Computed values

crystal	symmetry	method	result
ordered Ca₃Sb₁.₅P₀.₅	P2₁/c, monoclinic	r2SCAN+rVV10	electrons per atom (filled shells, Sb 5s) 1.8; band centre from the valence band top (filled shells, Sb 5s) -8.07 eV; electrons per atom (filled shells, Sb 5p) 5.0; band centre from the valence band top (filled shells, Sb 5p) -1.14 eV; electrons per atom (filled shells, P 3p) 5.0; band centre from the valence band top (filled shells, P 3p) -1.63 eV
Y₁₁Au₄In₉	Cmmm, orthorhombic	r2SCAN meta-GGA	electrons per atom (filled shells, In 5p) 2.3; band centre from the Fermi level (filled shells, In 5p) -2.28 eV
Bi₃MgZn₂O₈	P1̄, triclinic	r2SCAN meta-GGA	electrons per atom (filled shells, O 2p) 5.1; band centre from the Fermi level (filled shells, O 2p) -3.63 eV
Ta₃RhBe₈	P3m1, trigonal	r2SCAN meta-GGA	electrons per atom (filled shells, Ta 5d) 3.9; band centre from the Fermi level (filled shells, Ta 5d) -2.29 eV; electrons per atom (filled shells, Rh 4d) 8.0; band centre from the Fermi level (filled shells, Rh 4d) -3.67 eV
Zr2AsPS2	Imm2	r2SCAN meta-GGA	electrons per atom (filled shells, Zr 4d) 2.8; electrons per atom (filled shells, As 4s) 1.6; band centre from the Fermi level (filled shells, As 4s) -10.79 eV; electrons per atom (filled shells, As 4p) 3.5; band centre from the Fermi level (filled shells, As 4p) -2.92 eV; electrons per atom (filled shells, P 3p) 3.6
C₆H₈N₂O₆	C2/c, monoclinic	r2SCAN+rVV10	electrons per atom (filled shells, N 2p) 3.3; band centre from the valence band top (filled shells, N 2p) -3.53 eV
AgCuFeF6	C2/c	r2SCAN+U	electrons per atom (filled shells, F 2p) 5.7; band centre from the valence band top (filled shells, F 2p) -4.41 eV
LaNi₂Ga	Pmma, orthorhombic	r2SCAN meta-GGA	electrons per atom (filled shells, La 5d) 2.3; band centre from the Fermi level (filled shells, La 5d) -2.57 eV; electrons per atom (filled shells, La 4f) 0.2; band centre from the Fermi level (filled shells, La 4f) -1.70 eV; electrons per atom (filled shells, Ni 3d) 8.8; band centre from the Fermi level (filled shells, Ni 3d) -1.94 eV
YCoSn₂	P1̄, triclinic	r2SCAN meta-GGA	electrons per atom (filled shells, Y 4d) 2.1; band centre from the Fermi level (filled shells, Y 4d) -2.38 eV; electrons per atom (filled shells, Co 3d) 8.0; band centre from the Fermi level (filled shells, Co 3d) -1.74 eV; electrons per atom (filled shells, Sn 5s) 1.4; band centre from the Fermi level (filled shells, Sn 5s) -7.76 eV
CaCuGa	C2/m, monoclinic	r2SCAN meta-GGA	electrons per atom (filled shells, Cu 3d) 9.8; band centre from the Fermi level (filled shells, Cu 3d) -3.00 eV; electrons per atom (filled shells, Ga 4s) 1.4; band centre from the Fermi level (filled shells, Ga 4s) -6.19 eV; electrons per atom (filled shells, Ga 4p) 2.9; band centre from the Fermi level (filled shells, Ga 4p) -2.22 eV
YPtAl₃	Pnma, orthorhombic	r2SCAN meta-GGA	electrons per atom (filled shells, Y 4d) 2.2; band centre from the Fermi level (filled shells, Y 4d) -2.03 eV; electrons per atom (filled shells, Pt 5d) 9.0; band centre from the Fermi level (filled shells, Pt 5d) -4.66 eV; electrons per atom (filled shells, Al 3p) 2.2; band centre from the Fermi level (filled shells, Al 3p) -3.43 eV
Ni₂Pd	I4/mmm, tetragonal	r2SCAN meta-GGA	electrons per atom (filled shells, Ni 3d) 8.8; band centre from the Fermi level (filled shells, Ni 3d) -2.11 eV; electrons per atom (filled shells, Pd 4d) 9.3; band centre from the Fermi level (filled shells, Pd 4d) -3.24 eV
SrInIO6	P-31c	r2SCAN meta-GGA	electrons per atom (filled shells, O 2p) 5.0; band centre from the valence band top (filled shells, O 2p) -2.02 eV
Ag₃GeF₆	Pnnm, orthorhombic	r2SCAN meta-GGA	electrons per atom (filled shells, Ag 4d) 9.9; band centre from the Fermi level (filled shells, Ag 4d) -3.25 eV; electrons per atom (filled shells, Ge 4s) 0.5; band centre from the Fermi level (filled shells, Ge 4s) -10.61 eV; electrons per atom (filled shells, Ge 4p) 0.7; band centre from the Fermi level (filled shells, Ge 4p) -7.92 eV
G-phase Zr₆Ni₇Al₁₆	-	r2SCAN meta-GGA	electrons per atom (filled shells, Zr 4d) 3.2; band centre from the Fermi level (filled shells, Zr 4d) -1.77 eV; electrons per atom (filled shells, Ni 3d) 8.9; band centre from the Fermi level (filled shells, Ni 3d) -2.39 eV; electrons per atom (filled shells, Al 3p) 2.3; band centre from the Fermi level (filled shells, Al 3p) -3.75 eV
Ba2ZnAl5	Cmcm	r2SCAN meta-GGA	electrons per atom (filled shells, Ba 5p) 5.9; band centre from the Fermi level (filled shells, Ba 5p) -13.60 eV; electrons per atom (filled shells, Zn 3d) 10; band centre from the Fermi level (filled shells, Zn 3d) -7.40 eV; electrons per atom (filled shells, Al 3p) 2.5; band centre from the Fermi level (filled shells, Al 3p) -2.70 eV
YAu₂Zn₂Ga	P3̄m1, trigonal	r2SCAN meta-GGA	electrons per atom (filled shells, Ga 4s) 1.5; band centre from the Fermi level (filled shells, Ga 4s) -6.40 eV; electrons per atom (filled shells, Ga 4p) 2.8; band centre from the Fermi level (filled shells, Ga 4p) -3.56 eV
Sn2P2Se6	Pc	r2SCAN+rVV10	electrons per atom (filled shells, Sn 5s) 1.9; band centre from the valence band top (filled shells, Sn 5s) -5.36 eV; electrons per atom (filled shells, Sn 5p) 1.7; electrons per atom (filled shells, P 3p) 3.0; electrons per atom (filled shells, Se 4p) 4.4; band centre from the valence band top (filled shells, Se 4p) -2.58 eV
ordered Ba₀.₈Ca₀.₂Mg	P4/mmm, tetragonal	r2SCAN meta-GGA	electrons per atom (filled shells, Ba 5p) 6.0; band centre from the Fermi level (filled shells, Ba 5p) -14.24 eV
Hf₃Ni₂Zn₉	Immm, orthorhombic	r2SCAN meta-GGA	electrons per atom (filled shells, Hf 5d) 3.7; band centre from the Fermi level (filled shells, Hf 5d) -2.26 eV; electrons per atom (filled shells, Ni 3d) 9.0; band centre from the Fermi level (filled shells, Ni 3d) -2.02 eV; electrons per atom (filled shells, Zn 3d) 9.9; band centre from the Fermi level (filled shells, Zn 3d) -7.49 eV
LaScO₂Te	Cmcm, orthorhombic	r2SCAN meta-GGA	electrons per atom (filled shells, O 2p) 4.8; band centre from the valence band top (filled shells, O 2p) -4.12 eV; electrons per atom (filled shells, Te 5s) 1.7; band centre from the valence band top (filled shells, Te 5s) -10.25 eV; electrons per atom (filled shells, Te 5p) 4.7; band centre from the valence band top (filled shells, Te 5p) -1.73 eV
Zr2AlGe	P21/m	r2SCAN meta-GGA	electrons per atom (filled shells, Ge 4p) 3.0; band centre from the Fermi level (filled shells, Ge 4p) -3.20 eV
Na₄CdUO₆	C2/m, monoclinic	r2SCAN meta-GGA	electrons per atom (filled shells, O 2p) 4.9; band centre from the valence band top (filled shells, O 2p) -1.72 eV
ZnSbN	Cm, monoclinic	r2SCAN+rVV10	electrons per atom (filled shells, Zn 3d) 10; band centre from the Fermi level (filled shells, Zn 3d) -7.60 eV; electrons per atom (filled shells, Sb 5s) 1.9; band centre from the Fermi level (filled shells, Sb 5s) -8.89 eV; electrons per atom (filled shells, Sb 5p) 3.8; band centre from the Fermi level (filled shells, Sb 5p) -2.50 eV